Simulation summary

Calculations on wurtzite silicon carbide (started as wurtzite) with DFT-PBE yield a total-energy difference E − E_P3m1 of 3.17 meV atom⁻¹.